Simulation summary

At the harmonic transition-state theory on r²SCAN+rVV10//rev-vdW-DF2 level, the reaction H2* + Cl* → HCl* + H* on Si-terminated TaSi2(10-12) precovered with 9.2 Cl per nm² (1.53 nm² cell) (remark: the same calculation in rev-vdW-DF2 missed its lab check on clean surfaces' barriers; the surface itself rearranges; the layer rearranges into a lower form than its reference; the layer rearranges into a higher form than its reference, and a lower one may exist; an adsorbed state may be short-lived; the layer has a lower arrangement that the search missed; may include a further rebuilding of the surface; the layer is metastable) shows a log10 of the forward rate constant in s⁻¹ (200 °C, per site at unit coverages) of -2.4, a log10 of the forward rate constant in s⁻¹ (300 °C, per site at unit coverages) of -0.3 and a log10 of the forward rate constant in s⁻¹ (400 °C, per site at unit coverages) of 1.1. At the harmonic transition-state theory on r²SCAN+rVV10//rev-vdW-DF2 level, the reaction Al(N(CH3)2)(Me-amd)* → Al(Me-amd)* + N(CH3)2* on Al/Cu-terminated η2-CuAl(001) (axes b < c < a) (Me-amd: N,N'-dimethylacetamidinate) (remark: the same calculation in rev-vdW-DF2 missed its lab check on barriers; the barrier may be too low, as DFT didn't follow the whole path) shows a log10 of the forward rate constant in s⁻¹ (200 °C) of -3.1, a log10 of the forward rate constant in s⁻¹ (300 °C) of -0.1, a log10 of the forward rate constant in s⁻¹ (400 °C) of 2.0 and a log10 of the backward rate constant in s⁻¹ (300 °C, per site at unit coverages) of 6.3. At the harmonic transition-state theory on r²SCAN+rVV10//rev-vdW-DF2 level, the reaction Mo(N(CH3)2)4* + H* → Mo(N(CH3)2)3* + HN(CH3)2* on Si-terminated tetragonal MoSi2(112) precovered with 4.8 H per nm² (1.65 nm² cell) (remark: the same calculation in rev-vdW-DF2 missed its lab check on clean surfaces' barriers; the barrier may be too low, as DFT didn't follow the whole path; DFT didn't follow the whole path; may be too fast, as any rise to the separated fragments isn't counted) shows a log10 of the forward rate constant in s⁻¹ (200 °C, per site at unit coverages) of -2.4, a log10 of the forward rate constant in s⁻¹ (300 °C, per site at unit coverages) of 0.3 and a log10 of the forward rate constant in s⁻¹ (400 °C, per site at unit coverages) of 2.2. According to harmonic transition-state theory on RPBE//rev-vdW-DF2, the reaction Ru(Me-amd)2(CO)2* → Ru(Me-amd)(CO)2* + Me-amd* on Al-terminated RuAl(100) precovered with 1.9 Me-amd per nm² (1.61 nm² cell, Me-amd: N,N'-dimethylacetamidinate) (remark: DFT didn't follow the whole path; may be too fast, as any rise to the separated fragments isn't counted; the reactant is unbound in this method, so this means little) has a log10 of the forward rate constant in s⁻¹ (200 °C) of 9.0, a log10 of the forward rate constant in s⁻¹ (300 °C) of 9.7 and a log10 of the forward rate constant in s⁻¹ (400 °C) of 10.1. At the harmonic transition-state theory on rev-vdW-DF2 level, Si2Cl6* → SiCl2SiCl3* + Cl* on Ni/Si-terminated NiSi(111) with 1.9 Me-amd per nm² (1.54 nm² cell, Me-amd: N,N'-dimethylacetamidinate) (remark: this method missed its lab check on clean surfaces' barriers; the search may have missed a lower arrangement of the layer; may be too fast, as any rise to the separated fragments isn't counted) shows a log10 of the forward rate constant in s⁻¹ (200 °C) of 7.4, a log10 of the forward rate constant in s⁻¹ (300 °C) of 8.3, a log10 of the forward rate constant in s⁻¹ (400 °C) of 9.0 and a log10 of the reaction probability per collision from the gas (300 °C, if the layer doesn't block it) of -3.3. According to harmonic transition-state theory on RPBE//rev-vdW-DF2, the reaction Zr(CH2)* → Zr* + CH2* on Al-terminated D023-ZrAl3(110) has a log10 of the forward rate constant in s⁻¹ (200 °C) of 4.2, a log10 of the forward rate constant in s⁻¹ (300 °C) of 5.7, a log10 of the forward rate constant in s⁻¹ (400 °C) of 6.8 and a log10 of the backward rate constant in s⁻¹ (300 °C, per site at unit coverages) of 5.0. According to harmonic transition-state theory on RPBE//rev-vdW-DF2, the reaction Ru(cymene)(tmm)* → Ru(tmm)* + cymene* on Ru(0001) precovered with 1.9 tmm per nm² (1.59 nm² cell, cymene: p-cymene, tmm: trimethylenemethane) (remark: DFT didn't follow the whole path; may be too fast, as any rise to the separated fragments isn't counted; the reactant is unbound in this method, so this means little) has a log10 of the forward rate constant in s⁻¹ (200 °C) of -6.7, a log10 of the forward rate constant in s⁻¹ (300 °C) of -3.2 and a log10 of the forward rate constant in s⁻¹ (400 °C) of -0.7. At the harmonic transition-state theory on optB88-vdW//rev-vdW-DF2 level, the reaction Mo(PhMe)2* → Mo(PhMe)* + PhMe* on Mo(110) precovered with 1.1 PhMe per nm² (1.75 nm² cell) (remark: the same calculation in rev-vdW-DF2 missed its lab check on clean surfaces' barriers; the barrier may be far too high, as the path may not begin at the reactant's lowest pose; the path may rise further; only an estimate, as no saddle converged; may be too fast, as any rise to the separated fragments isn't counted) shows a log10 of the forward rate constant in s⁻¹ (200 °C) of 1.9, a log10 of the forward rate constant in s⁻¹ (300 °C) of 3.8 and a log10 of the forward rate constant in s⁻¹ (400 °C) of 5.1. At the harmonic transition-state theory on optB88-vdW//rev-vdW-DF2 level, the reaction Hf(NH3)CpCl* → Hf(HCl)(NH2)(Cp)* on Hf/N-terminated HfN(100) (remark: the same calculation in rev-vdW-DF2 missed its lab check on barriers; only an estimate, as no saddle converged; a reactant or product has no intact minimum) shows a log10 of the forward rate constant in s⁻¹ (200 °C) of -3.7, a log10 of the forward rate constant in s⁻¹ (300 °C) of -0.5 and a log10 of the forward rate constant in s⁻¹ (400 °C) of 1.8. At the harmonic transition-state theory on optB88-vdW//rev-vdW-DF2 level, the Rh(100) surface reaction between an adsorbed hfac ligand and HCOOH* that produces H(hfac)* and HCOO* (Hhfac: hexafluoroacetylacetone (enol), hfac: hexafluoroacetylacetonate) (remark: the same calculation in rev-vdW-DF2 missed its lab check on barriers; a lower minimum lies just before the saddle) shows a log10 of the forward rate constant in s⁻¹ (200 °C, per site at unit coverages) of 13.0, a log10 of the forward rate constant in s⁻¹ (300 °C, per site at unit coverages) of 13.1 and a log10 of the forward rate constant in s⁻¹ (400 °C, per site at unit coverages) of 13.1. According to harmonic transition-state theory on RPBE//rev-vdW-DF2, C2 dissociation (C2* → 2 C*) on the Al termination of Ni2Al3(10-11) (remark: the saddle has no imaginary mode on a rigid slab; a much lower path may exist) has a log10 of the forward rate constant in s⁻¹ (200 °C) of -10.2, a log10 of the forward rate constant in s⁻¹ (300 °C) of -6.2, a log10 of the forward rate constant in s⁻¹ (400 °C) of -3.4 and a log10 of the backward rate constant in s⁻¹ (300 °C, per site at unit coverages) of -17.0. According to harmonic transition-state theory on optB88-vdW//rev-vdW-DF2, the dissociation of adsorbed Ta(CH3)2(NH)Cl to adsorbed Ta(CH3)2Cl and NH on N-terminated ε-TaN(10-11) (remark: the same calculation in rev-vdW-DF2 missed its lab check on barriers) has a log10 of the forward rate constant in s⁻¹ (200 °C) of 3.8, a log10 of the forward rate constant in s⁻¹ (300 °C) of 5.4, a log10 of the forward rate constant in s⁻¹ (400 °C) of 6.5 and a log10 of the backward rate constant in s⁻¹ (300 °C, per site at unit coverages) of 7.6.